Simulation summary

VTi₄Ge₃ (space group C2/c, #15), vanadium-site Mn (Mn_V), 1 in every 4 substituted / r2SCAN+rVV10 / electronic DOS in a window of about ±0.4 eV centered on the Fermi energy: 0.749 states/eV per atom
AlNb₄C₂As (space group P6̄m2, #187), (112̄0)-oriented surface, film 6.4 angstroms in thickness / HSE12s / work function Φ: 3.81 eV
LaZr4Se8 (space group R-3m), S substituting for Se (3-fold site), 1 in 16 / HSE06 hybrid DFT / electronic DOS in a window of about ±0.4 eV centered on the Fermi energy: 0.317 states/eV per atom
SnGaBaSb₃ (space group P2₁/m, #11) / MS2 (remark: doubtful: it includes the strain energy of another functional's geometry) / E_f: -0.34 eV/atom
Cu₃Ag₇ (space group P4/mmm, #123) / r2SCAN meta-GGA / atomic volume: 15.6 Å³/atom
BaMgAu2Zn (space group C2) / SG4 (remark: doubtful: it includes the strain energy of another functional's geometry) / E_f: -0.48 eV/atom
NiBaO₂ (space group Cmcm, #63), (1 0 0)-oriented surface, film 8.4 angstroms in thickness / HSE06 hybrid DFT / IP: 4.46 eV
GaCu₂AuS₄ (space group I4̄2m, #121), S-site As (As_S), 1 in every 16 substituted / HSE06 hybrid DFT / electronic DOS in a window of about ±0.4 eV centered on the Fermi energy: 0.405 states/eV per atom
ordered Hf₀.₅Ti₀.₅SSe (space group Pm, #6), free-standing 2D crystal, 1-layer / r2SCAN meta-GGA / IP: 5.82 eV
Al₄CuNiRu₂ (space group Cm, #8), Ni-site Co (Co_Ni), 1 in every 4 substituted / r2SCAN meta-GGA / ΔE_sub: 0.36 eV
ZnN₄H₈Cl₂ (space group C2/m, #12), Cl-site S (S_Cl), 1 in every 6 substituted / SevenNet-l3i5 (machine-learned potential) / ΔE_sub: 2.22 eV
ordered InGaSe₂.₅Te₀.₅ (space group Cm, #8), free-standing 2D crystal, N = 2 layers / r2SCAN+D4 (remark: doubtful) / electron affinity (EA): 5.95 eV
HgCd2SSe2 (space group P1) / DFT (PBEsol) (remark: doubtful: it relaxed to a cell whose proportions differ from the given one's by over 8%) / K0: 55 GPa
AgZrHfMg (space group P4mm, #99), (1 1 0)-oriented surface, film 4.5 angstroms in thickness / r2SCAN meta-GGA / specific surface energy: 1.48 J/m2
TaLiO₂ (space group P6₃/mmc, #194), (112̄0)-oriented surface, film 7.2 angstroms in thickness / HSE06 hybrid DFT / computed smallest valence-to-conduction band gap at the same k-point: 0.649 eV
Ca2Ni (space group Pnma), (010) surface, 3.9 Å film / HSE06 hybrid DFT (remark: doubtful: it includes the strain energy of another functional's geometry) / specific surface energy: 0.69 J/m2
Au₆Mg (space group P4/mmm, #123), neutral vacant Au site (Va_Au) (12-fold site), supercell size: 28 atoms, chemical potential limit: Mg-rich / rev-vdW-DF2 (remark: doubtful: it includes the strain energy of another functional's geometry) / ΔEf: 0.28 eV
AgPt₂Mg₆ (space group P3̄m1, #164), (101̄0)-oriented surface, film 4.0 angstroms in thickness / HSE06 hybrid DFT / computed energy gap: 0.00 eV
Ir₄CoY (space group Cmmm, #65) / MACE-MPA-0 (machine-learned potential) / shear modulus (VRH average): 77.56 GPa / Young's modulus (Voigt–Reuss–Hill average): 207.6 GPa / highest phonon frequency at q = 0 for the cell used in the calculation: 247.9 cm⁻¹ / Poisson's ratio from the Hill-averaged bulk and shear moduli: 0.339 / polycrystalline P-wave velocity: 4.579 km s⁻¹ / transverse sound velocity vt of the polycrystalline aggregate: 2.262 km s⁻¹
TaW2Mo (space group P4/mmm), Nb substituting for Ta, 1 in 8 / HSE06 hybrid DFT / ΔE_sub: 0.17 eV
MnP-type NiSi (space group Pnma, #62), (0 0 1)-oriented surface, film 8.3 angstroms in thickness / HSEsol / work function Φ: 4.58 eV; vs experiment: NiSi (Pnma): work function = 4.84 eV (approximate value)
HfZrNb2Sn2 (space group I4mm) / r2SCAN meta-GGA / a: 4.048 Å / cell parameter along the c axis: 15.43 Å
Cu₂Pd₂Ba₃ (space group C2/m, #12), (0 1 0)-oriented surface, film 4.4 angstroms in thickness / PET-OMat-S (machine-learned potential) / specific surface energy: 0.47 J/m2
Ga₅PdSc₃ (space group P31m, #157), neutral vacant Sc site (Va_Sc), calculated in a cell of 27 atoms / r2SCAN meta-GGA / average outward displacement of the defect's nearest neighbors: -0.028 Å / displacement d_max of the most displaced host atom: 0.074 Å